Calculated properties

- HoCoFeCl7 (P63mc): r2SCAN+U+rVV10 (remark: 4f moments left out) net moment 0.00 μB/atom